Calculated properties

formula & case & method & remark & result \\
\hline
Ta_Hf defect near the interface between amorphous HfO$_2$ and the amorphous InGaZn$_4$O$_7$ beneath it & 0.8 Å into the amorphous HfO2 from interface 1, at a site bonded to 5 O, Fermi level at the VBM of amorphous InGaZn4O7, against bcc Ta and hcp Hf & HSE06 & one site in one model; includes a wider rearrangement of the stack; a hybrid's energy for a metal is a doubtful reference; not checked against measurements & E$_f$ (q = +1) -1.94 eV \\
an O vacancy near the interface of amorphous SiO2 on β-Ga2O3(-201) & 5.8 Å into the amorphous SiO2 from interface 2, at a site bonded to 2 Si, Fermi level at the VBM of β-Ga2O3, against O2 molecules & r²SCAN & one site in one model; not converged with the cell's size; not checked against measurements & E$_f$ (q = +2) 2.44 eV; E$_f$ (q = +1) 5.03 eV \\
H(ads) on Mo(321) carrying 1.2 preadsorbed ethylbenzene molecules per square nanometre & 1.67 nm² cell, PhEt: ethylbenzene & optB88-vdW//rev-vdW-DF2 & the same calculation in rev-vdW-DF2 missed its lab check on clean surfaces & E$_f$ [reference species: H$_2$(g)] -0.77 eV \\
CH2 adsorbed on Si-terminated IrSi(011) (axes b < a < c) precovered with 7.6 Si per nm² & 1.57 nm² cell & optB88-vdW//rev-vdW-DF2 & the same calculation in rev-vdW-DF2 missed its lab check on clean surfaces & formation energy with CH$_4$(g) and H$_2$(g) as reference states -0.24 eV; adsorption energy relative to that on the clean surface (positive = destabilized) -1.05 eV \\
interstitial O near the a-HfO$_2$/a-In$_2$O$_3$ interface & host a-In$_2$O$_3$, depth from interface 1: 6.9 Å, bonded neighbors: 2 O at q = +2, 4 In at q = -2, Fermi level: VBM of a-In$_2$O$_3$, reservoir: O$_2$ molecules & HISS & one site in one model; its depth differs with its charge; not checked against measurements & E$_f$ (q = +2) -3.02 eV; E$_f$ (q = +1) -1.08 eV; E$_f$ (q = -1) 3.77 eV; E$_f$ (q = -2) 5.37 eV \\
Co on Si's site near the interface of pseudomorphic Si0.75Ge0.25 on Si(001) & 2.1 Å into the Si0.75Ge0.25 from interface 1, at a site bonded to 4 Si, Fermi level at the VBM of Si0.75Ge0.25, against hcp Co and Si & HISS & one site in one model; not converged with the cell's size; a hybrid's energy for a metal is a doubtful reference; not checked against measurements & E$_f$ (q = +1) 2.56 eV \\
N on O's site in amorphous In-Ga-Zn oxide (In:Ga:Zn = 1:2:1) & at an O site originally bonded to Ga at 1.82 Å, Ga at 1.87 Å, In at 2.08 Å, Fermi level at the conduction band minimum, against ½N2 and ½O2 & r²SCAN & a learned potential made the glass; not checked against measurements, and a related check on crystals missed; one site in one model; includes a lasting rearrangement of the glass & E$_f$ (q = +1) 5.73 eV \\
an O vacancy near the interface of SiO2 on Si0.75Ge0.25(110) strained to Si & 0.3 Å into the amorphous SiO2 from interface 1, at a site bonded to 2 Si, Fermi level at the VBM of Si0.75Ge0.25, against O2 molecules & r²SCAN & one site in one model; not checked against measurements & E$_f$ (q = 0) 4.58 eV \\
SiH2I adsorbed on Si-terminated NbSi2(10-12) precovered with 7.8 CH3 per nm² & 1.53 nm² cell & r²SCAN+rVV10//rev-vdW-DF2 & the same calculation in rev-vdW-DF2 missed its lab check on clean surfaces; the surface itself rearranges; an adsorbed state may be short-lived; may include a further rebuilding of the surface & formation energy w.r.t. SiH$_4$(g) + HI(g) + H$_2$(g) -0.98 eV \\
near-interfacial Sn atom occupying one Si site in a stack of SiO$_2$ on the polar planes of 4H-SiC & 1.2 Å into the amorphous SiO2 from interface 2, the C face, (000-1), of 4H-SiC against SiO2, at a site bonded to 1 C + 3 O, Fermi level at the VBM of 4H-SiC, against grey Sn and Si & HISS & one site in one model; a hybrid's energy for a metal is a doubtful reference; not checked against measurements & E$_f$ (q = 0) 5.62 eV \\
SiBr$_2$I on (110)-oriented tetragonal MoSi$_2$ with a mixed Mo/Si terminating layer & - & rev-vdW-DF2 & this method missed its lab check & formation energy relative to HBr(g), SiH$_4$(g), HI(g) and H$_2$(g) -4.74 eV \\
SiF$_3$* on CsCl-structured RuSi(110), Ru/Si-terminated, precovered with 12.3 F nm⁻² & 0.97 nm² of surface per periodic cell & RPBE//rev-vdW-DF2 & the same calculation in rev-vdW-DF2 missed its lab check on clean surfaces; the surface itself rearranges; the layer rearranges into a lower form than its reference; an adsorbed state may be short-lived; the layer has a lower arrangement that the search missed; may include a further rebuilding of the surface & formation energy w.r.t. HF(g) + SiH$_4$(g) + H$_2$(g) -2.41 eV \\
Al(CH3CH(CH2)CH3)I adsorbed on Al-terminated D023-ZrAl3(110) & - & r²SCAN+rVV10//rev-vdW-DF2 & the same calculation in rev-vdW-DF2 missed its lab check & formation energy relative to Al(s), CH$_4$(g), HI(g) and H$_2$(g) 0.29 eV \\
an O vacancy near the interface of amorphous La2O3 on amorphous SiO2 & 0.5 Å into the amorphous La2O3 from interface 1, at a site bonded to 2 La + 1 Si, Fermi level at the VBM of amorphous La2O3, against O2 molecules & HSE06 & one site in one model; not converged with the cell's size; not checked against measurements & E$_f$ (q = +1) 3.32 eV \\
interstitial Si near the interface of HfO2/SiO2 on Si(001) & 2.2 Å into the amorphous SiO2 from interface 2, the first interface of SiO2 with HfO2, bonded to 4 O at charge +2, bonded to 2 O at charge 0, Fermi level at the VBM of Si, against Si & r²SCAN & one site in one model; includes a wider rearrangement of the stack; the defect moves or rebonds away from this site; not converged with the cell's size; its depth differs with its charge; not checked against measurements & E$_f$ (q = +2) 1.16 eV \\
Al(iPr-amd)(CH3) adsorbed on Al/Cu-terminated η2-CuAl(001) (axes b < c < a) & iPr-amd: N,N'-diisopropylacetamidinate & rev-vdW-DF2 & this method missed its lab check & formation energy relative to Al(s), CH$_4$(g), NH$_3$(g) and H$_2$(g) 4.46 eV \\
SiH$_2$CH$_3$* on Si-terminated Mo$_3$Si(110) precovered by PF$_3$* at 3.7 nm⁻² & 1.35 nm² of surface per periodic cell & r²SCAN+rVV10//rev-vdW-DF2 & the same calculation in rev-vdW-DF2 missed its lab check on clean surfaces; the layer rearranges into a higher form than its reference, and a lower one may exist & formation energy w.r.t. CH$_4$(g) + SiH$_4$(g) + H$_2$(g) -0.75 eV; adsorption energy relative to that on the clean surface (positive = destabilized) 0.45 eV \\
hydrogen adatom on nitrogen-precovered iridium (111) (3.7 × 10¹⁴ N atoms/cm²) & 1.61 nm² of surface per periodic cell & RPBE//rev-vdW-DF2 & the same calculation in rev-vdW-DF2 missed its lab check on clean surfaces & E$_f$ [reference species: H$_2$(g)] -0.32 eV \\
N on O's site in amorphous In-Ga-Zn oxide (In:Ga:Zn = 3:1:2) & at an O site originally bonded to Zn at 1.93 Å, In at 2.17 Å, Zn at 2.22 Å, In at 2.26 Å, Fermi level at the conduction band minimum, against ½N2 and ½O2 & DD-PBE0 & a learned potential made the glass; not checked against measurements, and a related check on crystals missed; one site in one model; includes a lasting rearrangement of the glass & E$_f$ (q = +1) 5.58 eV \\
SiH$_3$SiH$_2$ on CoSi$_2$(111), Si-terminated, precovered with iPr-dad (0.7 nm⁻²) & 1.49 nm² cell, iPr-dad: 1,4-diisopropyl-1,4-diazabutadiene & rev-vdW-DF2 & this method missed its lab check on clean surfaces & formation energy with SiH$_4$(g) and H$_2$(g) as reference states -1.08 eV \\
Ru(cyclo[CH2CHCHCHCHCH])(CO)3 adsorbed on Ru(10-15) precovered with 5.9 CO per nm² & 1.69 nm² of surface per periodic cell & optB88-vdW//rev-vdW-DF2 & the same calculation in rev-vdW-DF2 missed its lab check on clean surfaces; an adsorbate's ring lies on the surface, and has nearly left its metal; an adsorbed state may be short-lived & formation energy relative to Ru(s), CH$_4$(g), H$_2$O(g) and H$_2$(g) 7.64 eV; adsorption energy relative to that on the clean surface (positive = destabilized) 0.32 eV \\
O vacancy close to the Si(001)/Al$_2$O$_3$ interface & 5.3 Å into the amorphous Al2O3 from interface 2, the lower (001) face of Si against Al2O3, at a site bonded to 3 Al, Fermi level at the VBM of Si, against O2 molecules & HSE06 & one site in one model; includes a wider rearrangement of the stack; not converged with the cell's size; a lower structure may be missing; not checked against measurements & E$_f$ (q = +2) 4.79 eV \\
SiH$_2$CH$_3$* on Co/Si-terminated CoSi(100) precovered with 6.8 CH$_3$/nm² & 1.17 nm² of surface per periodic cell & rev-vdW-DF2 & this method missed its lab check on clean surfaces; the layer rearranges into a higher form than its reference, and a lower one may exist & formation energy w.r.t. CH$_4$(g) + SiH$_4$(g) + H$_2$(g) -0.23 eV; adsorption energy relative to that on the clean surface (positive = destabilized) 0.79 eV \\
SiIOC(CH3)(CHC(CH3)(O)) adsorbed on Sc/Si-terminated ScSi(010) (axes c < a < b) & - & optB88-vdW//rev-vdW-DF2 & the same calculation in rev-vdW-DF2 missed its lab check; some starts fell apart, so it may be short-lived & E$_f$ vs. CH$_4$(g), H$_2$O(g), SiH$_4$(g), HI(g) and H$_2$(g) 0.24 eV \\
interstitial H atom close to the interface between SiO$_2$ and Si(001) (model no. 2) & depth 7.0 Å into Si measured from interface 2, 2 Si neighbours bonded at charge +1, 1 Si at charge -1, Fermi energy at the Si VBM, H$_2$-molecule reference & HISS & one site in one model; not checked against measurements & E$_f$ (q = +1) 0.66 eV; E$_f$ (q = 0) 1.77 eV \\
atomic H adsorbed on Rh(211) precovered with 11.2 H per nm² & 1.07 nm² cell & r²SCAN+rVV10//rev-vdW-DF2 & the same calculation in rev-vdW-DF2 missed its lab check on clean surfaces; the slab's lower magnetic state isn't used & E$_f$ [reference species: H$_2$(g)] -0.57 eV; adsorption energy relative to that on the clean surface (positive = destabilized) 0.10 eV \\
SiCl3 adsorbed on Ni-terminated δ-Ni2Si(100) (axes b < a < c) precovered with 3.8 SiCl per nm² & 1.05 nm² cell & RPBE//rev-vdW-DF2 & the same calculation in rev-vdW-DF2 missed its lab check on clean surfaces & formation energy w.r.t. HCl(g) + SiH$_4$(g) + H$_2$(g) -2.53 eV; adsorption energy relative to that on the clean surface (positive = destabilized) 0.27 eV \\
Al(CH$_3$)Cl adsorbed on the (10$\bar{1}$1) facet of Ni$_2$Al$_3$ with Al as the terminating layer & - & rev-vdW-DF2 & this method missed its lab check & formation energy relative to Al(s), CH$_4$(g), HCl(g) and H$_2$(g) -1.64 eV \\
Cl_O in amorphous Ga-Zn oxide (Ga:Zn = 1:2) & on a threefold O site with Ga (1.86, 1.88 Å) and Zn (1.96 Å) neighbors in the defect-free host, Fermi energy at the conduction band edge, with respect to ½Cl$_2$ and ½O$_2$ & r²SCAN & a learned potential made the glass; not checked against measurements; one site in one model; in a larger cell the conduction band may take its electrons; includes a lasting rearrangement of the glass & E$_f$ (q = -1) 3.26 eV \\
F on O's site in amorphous In-Ga-Zn oxide (In:Ga:Zn = 2:3:1) & at an O site originally bonded to Ga at 1.91 Å, Zn at 1.95 Å, Zn at 1.98 Å, In at 2.20 Å, Fermi level at the conduction band minimum, against ½F2 and ½O2 & HSE06 & a learned potential made the glass; not checked against measurements; one site in one model; a lower form of another sort isn't counted & E$_f$ (q = +1) -0.40 eV \\
interstitial O near the a-HfO$_2$/a-Al$_2$O$_3$ interface & 1.5 Å into a-Al$_2$O$_3$ from interface 1, q = +2: 2 O neighbors, q = -2: 2 Al + 1 Hf neighbors, E$_F$ = E$_{VBM}$(a-HfO$_2$), O$_2$ molecule reference & HSE06 & one site in one model; not checked against measurements & E$_f$ (q = +2) 0.17 eV; E$_f$ (q = +1) 0.26 eV; E$_f$ (q = 0) 0.32 eV \\
Ti(cyclo[CCHCHCHCHCH])(C6H6) adsorbed on Si/Ti-terminated C54-TiSi2(131) (axes a < b < c) & - & rev-vdW-DF2 & this method missed its lab check & ΔE$_f$ (vs. Ti(s), CH$_4$(g), H$_2$(g)) 9.89 eV \\